Computed values

RPBE on r2SCAN+rVV10 geometries predicts that single Na atom on freestanding pristine monolayer 1H-WSe2 (remark: not checked against measurements) has a penetration barrier through the sheet from the landing site of 6.21 eV.
CCSD(T)//ωB97X-D3(BJ) predicts that the reaction SiH3SiH(g) + e⁻ → SiH⁻(g) + SiH3(g) (remark: not checked against measurements) has a thermochemical threshold at 0 K of 1.37 eV.